DFT results

crystal & space group & case & theory & remark & result \\
\hline
ZrO$_2$ in the polar orthorhombic Pca2_1 structure with La replacing 6.25% of the cations and O vacancies on 1.56% (compensating) and 1.56% (uncompensated) of the O sites & - & stress-free, one quasi-random Zr30La2O62 cell, single domain, axis 1 the long one and 3 along the polarization as counted from fluorite & DFT-HSE06 & not checked against measurements & stress-form piezoelectric constant (e33) -1.53 C/m2; stress-form piezoelectric constant (e31) -1.97 C/m2; stress-form piezoelectric constant (e32) -1.88 C/m2; stress-form piezoelectric constant (e15) -0.38 C/m2; stress-form piezoelectric constant (e24) 0.57 C/m2 \\
wurtzite Al0.67Sc0.33N with Si on 4.17% of the cation sites and C on 4.17% of the anion sites & - & stress-free, one quasi-random Al30Sc16Si2C2N46 cell & DFT-HSE06 & - & piezoelectrically stiffened longitudinal sound velocity along the c axis 8.92 km s⁻¹ \\
gas-phase reaction SnF4(OH2) → SnF4 + H2O & - & - & a collision-limit estimate on ωB97M(2)//PBE0-D3(BJ) & not checked against measurements & upper limit of log10 k∞ (k∞ in s⁻¹) at 200 °C 8.9; upper limit of log10 k∞ (k∞ in s⁻¹) at 300 °C 10.2; upper limit of log10 k∞ (k∞ in s⁻¹) at 400 °C 11.1 \\
amorphous HfO2 with 6.7 OH per nm² & - & reaction HfCl4 → HfCl3* + Cl*, 1.19 nm² cell, gas at 10 Pa & transition-state theory on rev-vdW-DF2//r²SCAN+rVV10 & this method missed its lab check on sticking probabilities; one patch of a glass that a learned potential made & log10[k(250 °C)/s⁻¹] for the adsorbed precursor state reacting 5.9 \\
baddeleyite (zirconium(IV) oxide) & - & Re atom occupying a Zr lattice site (Re$_\text{Zr}$), net spin 2 μB at charge -1 and 1 μB at charge -2, in a metastable form at charge -2 & DFT-HSE06 & one charge is never the lowest (negative U) & (1-/2-) defect level above the top of the valence band 5.10 eV; (1-/2-) defect level below the bottom of the conduction band 0.19 eV \\
the reaction AlCl3* + RhCl3* → AlCl4* + RhCl2* on Al/Rh-terminated RhAl(110) & - & - & RPBE//rev-vdW-DF2 & this method puts whole depositions too far uphill & reaction energy E$_{rxn}$, non-interacting separate adsorbates -0.68 eV \\
t-ZrO$_2$ (space group P42/nmc) with 6.25% Al on cation sites, 1.56% compensating V_O and 1.56% uncompensated V_O, each per O site & - & stress-free, one quasi-random Zr30Al2O62 cell & DFT-PBEsol & not checked against measurements & pseudocubic short-axis length 5.045 Å; median of the three pseudocubic lattice parameters 5.048 Å; largest pseudocubic lattice parameter 5.157 Å \\
gas-phase reaction PH3 → PH2 + H & - & - & ωB97M-V//PBE0-D3(BJ) & - & Δ$_r$H(298 K) 346.8 kJ/mol \\
dissociation of [NbOF$_2$(OH)$_2$(H$_2$O)]⁻ into [NbOF$_2$(OH)$_3$]²⁻ and H⁺ in water & - & - & LC-ωPBE-D3(BJ)/SMD//B3LYP-D4 with no outer waters and a literature proton hydration energy & the same calculation in ωB97M-V/SMD missed its lab check; the method's mean absolute error on like measurements is 4.1 log units & ionisation constant pKa at 25 °C 13.8 \\
the aqueous cleavage of the Zr-O bond of Zr(OH)3-OZr(OH)3 (a cluster model of ZrO2) by HBr & - & 3 further explicit waters, etchant at 1 mol/L, its parts already together, a path on which the metal first binds the new group & PBE0-D3(BJ)/SMD//B3LYP-D4 & this method missed its lab check; includes the metal's uptake of water; the metal may hold too few waters; forms with a further bridge, which can be much lower, were left out & reactant-complex free energy at 25 °C, referenced to the free reactants -76.1 kJ/mol; ΔG‡(TS1) vs. separated reactants (Zr–Br formation, 25 °C) -47.9 kJ/mol; relative Gibbs energy ΔG of the intermediate (bond uncleaved, incoming non-water group bound to the metal, 25 °C, separated reactants as zero) -85.0 kJ/mol; G(TS2) − G(separated reactants) for the Zr–O bond-breaking step at 25 °C -40.9 kJ/mol; Gibbs free energy of the product complex relative to the separated reactants at 25 °C -52.3 kJ/mol \\
clean (111) surface of copper & - & Al atom (bonded to 3 C, and to 3 Cu of the surface) of intact adsorbed AlEt3, coverage 1.14 per nm² & r²SCAN+rVV10 & - & smallest bonded Al–C distance 2.00 Å; largest bond length d(Al–C) 2.18 Å; minimum Al–Cu bond distance to the substrate 2.53 Å; distance from Al to the farthest surface Cu atom bonded to it 2.59 Å; z coordinate relative to the highest non-hydrogen atom of the slab without adsorbate 2.2 Å \\
OH⁻-mediated Si–Ge bond scission in the SiGe model cluster SiH$_3$-GeH$_3$ in water & - & 3 further explicit waters, etchant at 1 mol/L, associative path & ωB97M-V/SMD//B3LYP-D4 & this method missed its lab check; the change with temperature is unreliable; ωB97M-V's barriers for Ge and SiGe are far above those from measured etch rates & Gibbs free energy barrier at 80 °C (largest rise from the reactants or any preceding minimum) 63.0 kJ/mol; common logarithm of the transition-state theory (TST) rate per bond per second in 1 molar etchant at 80 °C 3.5 \\
reaction NH3* → NH2* + H* on Si-terminated ZrSi2(021) (axes c < a < b) & - & - & harmonic transition-state theory on rev-vdW-DF2 & this method missed its lab check on barriers & base-10 logarithm of the forward reaction rate constant in s⁻¹ at 200 °C 5.2; base-10 logarithm of the forward reaction rate constant in s⁻¹ at 300 °C 6.5; base-10 logarithm of the forward reaction rate constant in s⁻¹ at 400 °C 7.4; common logarithm of the rate constant of the back reaction in s⁻¹ per site, at 300 °C and unit coverages -3.5; base-10 logarithm of the reactive sticking coefficient at 300 °C -1.7 \\
an isolated pair of neutral He and Hf atoms & - & lowest electronic state found, relative to the separate atoms & scalar-relativistic PBE0 & not checked against measurements; lacks spin-orbit coupling, which matters here & interaction energy ΔE$_{int}$ at 1.2 Å 8.992 eV; interaction energy ΔE$_{int}$ at 1.3 Å 5.737 eV; interaction energy ΔE$_{int}$ at 1.4 Å 3.656 eV; interaction energy ΔE$_{int}$ at 1.5 Å 2.350 eV; interaction energy ΔE$_{int}$ at 1.6 Å 1.545 eV; interaction energy ΔE$_{int}$ at 1.8 Å 0.764 eV \\
N on O's site in amorphous In-Zn oxide (In:Zn = 2:1) & - & at an O site originally bonded to Zn at 1.94 Å, Zn at 2.03 Å, In at 2.19 Å, In at 2.20 Å & HSE06 (relaxed in HSE06) & a learned potential made the glass; not checked against measurements, and a related check on crystals missed; one site in one model; the glass itself moved as HSE06 relaxed it & (1+/1-) defect level above the top of the valence band 1.44 eV \\
a-In-Ga-Zn-O (In:Ga:Zn = 1:4:1) containing an O_i defect & - & at a site where it rests at charge 0 as a peroxide ion, with O bonded to Ga at 1.85 Å, and O bonded to Ga at 1.87 Å, Ga at 2.26 Å & DFT-HSE06 & a learned potential made the glass; not checked against measurements, and a related check on crystals missed; one site in one model; includes a lasting rearrangement of the glass & (0/2-) defect level above the top of the valence band 1.39 eV \\
a-Al$_2$O$_3$/a-InGaZn$_4$O$_7$ stack & - & Al atom (bonded to 3 O at 1.72 to 1.77 Å and 1 F at 1.84 Å; bonded to the added F; 0.4 Å into the amorphous InGaZn4O7 from the interface) at an O vacancy with added 2 F (charge 0; 0.9 Å into the amorphous Al2O3 from the interface) in a stack & DFT-HSE06 & one small model of the interface & ground-state intrinsic atomic orbital (IAO) charge on the aluminum atom 1.27 e \\
Mo(CO)6 adsorbed on Mo(110), with half a layer of O in threefold hollows (2×1) & - & coverage 0.89 per nm², intact & vdW-DF2 & at best metastable, as a reacted form is lower in r2SCAN+rVV10 & minimum C-Mo distance between adsorbate C and surface Mo 2.15 Å \\
InGaZnO$_4$ (amorphous, quench rate = 3 K/ps) & - & Zn atom (bonded to 4 O; 2.87 Å from the defect) at an O vacancy holding two H (charge 0; as two H on metals; the missing O was bonded to 2 In, 1 Ga and 1 Zn; nearest metals Ga at 1.7 Å, Zn at 2.0 Å, In at 2.2 Å, In at 2.6 Å and Zn at 3.3 Å) & DFT-r2SCAN & such values missed their lab check; a learned potential made the glass & ⁶⁷Zn quadrupole coupling constant (C_Q) 17.4 MHz; EFG tensor asymmetry 0.53 \\
a-In–Ga–Zn–O with cation ratio In:Ga:Zn = 2:3:1 & - & O atom (bonded to 1 In and 2 Ga; to 1 In and 3 Ga without the defect; 3.30 Å from the defect) at interstitial H (charge -1; as a hydroxyl; nearest metals Zn at 2.5 Å, Ga at 2.5 Å, Ga at 2.6 Å, Ga at 2.8 Å and Ga at 3.2 Å) & HSE06 on r²SCAN geometries & such values missed their lab check; a learned potential made the glass; metals trap two of the electrons, and in HSE06 such forms are almost never as stable as charge +1 & nuclear quadrupole coupling constant C_Q of ¹⁷O 5.34 MHz \\
S substituting for Mo at the coincidence interface of tetragonal MoSi2(110) with Ti-terminated TiN(111) & - & one solute atom per 0.71 nm², matched at 4:9 surface cells, rotated by 0.1°, TiN strained by 0.9% and 0.6% & DFT-r2SCAN & not checked against measurements; an idealized interface, with no sites tried inside the TiN; the conductor would break within itself first & E$_{seg}$,FS (substitutional site in bulk MoSi$_2$, solute on the MoSi$_2$ fracture surface, negative if favourable) -5.87 eV \\
SiO2 on Si(001) (model 3) & - & Si dangling bond (backed by three Si, a model of the Pb1 centre) with added F near the interface, 1.1 Å into the Si from interface 1 & DFT-r2SCAN & one site in one model; the site was built around H, so may be tight; a lower structure may be missing; not checked against measurements & fluorine binding energy (positive when bound, relative to the free atom) for a charge-conserving reaction at q = 0 5.50 eV; fluorine binding energy referenced to the free atom for a Fermi level at the silicon valence band edge (positive when bound) 5.50 eV; fluorine binding energy referenced to the free atom for a Fermi level in the middle of the silicon band gap (positive when bound) 5.50 eV; binding energy E$_b$ with respect to a free F atom (E$_F$ at the Si CBM, E$_b$ > 0 if bound) 5.50 eV \\
gas-phase dissociation InCl(OEt)⁻ → In(OEt) + Cl⁻ & - & - & ωB97M-V//ωB97X-D3(BJ) & not checked against measurements & D(0 K) 1.45 eV \\
(111) face of bare gold & - & ordered monolayer of the thiol C8H18S (R-SH → RS* + ½ H2, R = octyl), 3.92 molecules per nm², 2 per cell & optB88-vdW on rev-vdW-DF2 geometries & this kind of calculation missed its lab check; without the metal adatoms that real thiolates bind; such changes were mostly too negative; noisy by about 0.05 eV; without the herringbone reconstruction & coating-induced work function change -1.35 eV \\
bixbyite diindium trioxide & #206 & N atom occupying an O lattice site neighboring an In monovacancy (N$_\text{O}$–V$_\text{In}$), charge +2, on the In site with 6 O at 2.13 to 2.23 Å, atom: In with 5 O at 2.07 to 2.17 Å, 2.3 Å from the defect & r²SCAN ΔSCF & such values missed their lab check, which had only other elements & In 3d BE shift referenced to the same crystallographic site in the pristine host 1.11 eV; ΔE$_B$(In 3d) relative to the perfect-crystal In site average 1.12 eV; initial-state In 3d binding-energy shift with respect to the corresponding site in the pristine crystal 1.16 eV; final-state term of the In 3d CLS (referenced to the equivalent site in the defect-free bulk) -0.05 eV \\
zinc-blende GeSi & - & Se atom occupying a Ge lattice site (Se$_\text{Ge}$), ordered model, charge +1, 1 unpaired electron, no free-carrier scattering, 1e20 defects/cm³ & HSE06 (partly with r²SCAN force constants) + T-matrix and Boltzmann transport & the same calculation in r2SCAN missed its lab check on dopants that give free carriers; leaves out scattering by the defect's spin or reorientation; from a small supercell, whose images affect the defect strongly; the real, disordered material conducts heat much less well & phonon thermal conductivity at 300 K with mean free paths limited to 20 nm by boundary scattering 7.98 W/(m K); phonon thermal conductivity at 300 K with mean free paths limited to 100 nm by boundary scattering 15.6 W/(m K); phonon thermal conductivity at 300 K with mean free paths limited to 1000 nm by boundary scattering 24.7 W/(m K) \\
gaseous hafnium tetraiodide (HfI4) & - & I atom (bonded to Hf; one of 4 alike), isolated molecule & RPBE ΔSCF on r²SCAN+rVV10 geometries & its lab check passed, but lacked some of these elements & I 3d5/2 CEBE (vs. vacuum, calibrated to one measured line) 626.22 eV; I 3d5/2 core-electron binding energy shift (ΔCEBE) relative to I bound to H in an isolated HI molecule -1.34 eV \\
RuAl & Pm-3m & Ar trapped at a vacancy of Al, Ar next to 7 Al and 7 Ru, one Ru atom moved from its own site to a site of Al & DFT-r2SCAN & not checked against measurements; the small cell strains the interstitial, raising its energy; the lone vacancy reconstructs, with one Ru atom moved from its own site to a site of Al & binding energy of interstitial argon to the vacancy excluding ZPE (positive for attraction) 5.81 eV; binding energy E$_b$ between the vacancy and the Ar interstitial (zero-point vibrations included, positive if binding is favourable) 5.83 eV \\
a shorted capacitor of wurtzite Al0.67Sc0.33N (0001) between Al(111) electrodes & - & 8 cation planes thick, ordered alloy with zigzag chains of the rarer cation, fcc Al strained to fit the film, abrupt single-domain model, with 1/3 O added for each outermost cation at its top interface, polarized toward the top interface & r²SCAN+rVV10 & not checked against measurements; an electrode reconstructed; an electrode reconstructed in the reference capacitor; includes any change in the interface's reconstruction & relative formation energy ΔE$_f$ (stoichiometric interface as zero, O$_2$ reservoir at 0 K, uncorrected) -4.98 eV per O added \\
third activated complex of the reaction in which HF splits the yttrium–oxygen bond of YCl$_2$(H$_2$O)-OY(OH)$_2$(H$_2$O) (a cluster mimicking Y$_2$O$_3$) in aqueous solution & - & 3 further explicit waters, etchant at 1 mol/L, a path on which the metal first binds the new group; at this point: Y-O breaks & ωB97M-V/SMD//B3LYP-D4 & - & Wiberg bond index (WBI) for the Y-O bond to the departing group 0.06; central Y atomic charge (IAO) 1.29 e; IAO charge q(O) of the leaving atom -0.69 e \\
2×1-reconstructed Si(100) slab with both atoms of every dimer singly H-terminated & - & Zr atom (in Cl3Zr; bonded to 3 Cl, and to Si of the surface) of the adsorbed product of the step Si-H* + ZrCl4 → Si-ZrCl3* + HCl, coverage 0.85 per nm² & PBEsol ΔSCF on r²SCAN+rVV10 geometries & not checked against measurements; the product may have lower forms; less sure, as electrons probably drifted into a level that the hole pulls down; less sure for a transition metal in a compound & Zr 3d5/2 chemical shift referenced to the zirconium atom bonded to 4 Cl in the free ZrCl$_4$ molecule -2.97 eV \\
isolated neutral Se–Cd atom pair & - & lowest electronic state found, relative to the separate atoms & scalar-relativistic PBE0 & not checked against measurements & interaction energy ΔE$_{int}$ at 1.3 Å 45.61 eV; interaction energy ΔE$_{int}$ at 1.4 Å 29.19 eV; interaction energy ΔE$_{int}$ at 1.5 Å 18.50 eV; interaction energy ΔE$_{int}$ at 1.6 Å 11.44 eV; interaction energy ΔE$_{int}$ at 1.8 Å 3.666 eV; interaction energy ΔE$_{int}$ at 2 Å 0.404 eV \\